## La2ZnRhSe6 (P1), no spin
r²SCAN+rVV10 results
calculated band gap: 0.22 eV

## Sc₅Co₄Pd₆Al₄Sb (#82)
r2SCAN meta-GGA results
calculated band gap: 0.00 eV

## Mo2Mn4Ga3C3 (Cmcm)
r2SCAN meta-GGA results
calculated band gap: 0.00 eV

## CrNbO₅ (#85)
r²SCAN+U+rVV10 results
calculated band gap: 0.00 eV

## CuIn₂AsSe₂ (#119)
r²SCANh results
calculated band gap: 0.43 eV

## Sr₂HgIn (#225)
r²SCAN+rVV10 results
calculated band gap: 0.00 eV

## ScGa₂CrSe₆ (#11)
r²SCAN+rVV10 results
calculated band gap: 1.35 eV

## YMn2GaGe (I4mm)
r2SCAN meta-GGA results
calculated band gap: 0.00 eV

## B₂N₂Se (#4)
HSE06 hybrid DFT results
calculated band gap: 2.27 eV

## Co₃Cu₃H₂ (#164)
r2SCAN meta-GGA results
calculated band gap: 0.00 eV

## AlMoO₃(PO₄) (#146)
r²SCAN+rVV10 results
calculated band gap: 0.11 eV

## Ge₂O(BO₃)₂ (#8)
HSE06 hybrid DFT results
calculated band gap: 6.50 eV

## Tl₃In₂O₅(OH)₅ (#62)
HSE06 hybrid DFT results
calculated band gap: 2.09 eV

## Cd₂Au₂S₃ (#187)
HSE06 hybrid DFT results
calculated band gap: 0.00 eV

## YThAu₂AlSn (#115)
HSE06 hybrid DFT results
calculated band gap: 0.42 eV

## Sr2Mn2NCl5 (P-421m)
r²SCAN+U+rVV10 results
calculated band gap: 1.29 eV

## KMnMoO₄F (#15)
HSE06 hybrid DFT results
calculated band gap: 4.22 eV

## BiCuNi2O6 (Pc)
r²SCAN+U+rVV10 results
calculated band gap: 0.55 eV

## Y₄MnN₅ (#12)
r²SCAN+U results
calculated band gap: 0.75 eV

## CuZnAlSe₃ (#20)
r2SCAN meta-GGA results
calculated band gap: 1.41 eV

## HfB₂O₅ (#14)
PBE0 results
calculated band gap: 7.06 eV

## ordered Cs₀.₅Li₀.₅Cl (#152)
PBE0 results
calculated band gap: 7.19 eV

## MgAl2Se4 (R-3m)
HSE06 hybrid DFT results
calculated band gap: 2.09 eV

## Zn₄MoN₄ (#113)
r2SCAN meta-GGA results
calculated band gap: 0.00 eV